Crystal & Symmetry & Functional & Result \\
\hline
GdLu$_{3}$S$_{6}$ & P2$_{1}$/m & r²SCAN & shortest Lu–S bond length 2.60 angstrom; shortest Gd–S bond length 2.82 angstrom \\
Cl$_{7}$Tl$_{3}$V & Cm & r2SCAN+U+rVV10 & net magnetic moment μ 0.1 μB/atom \\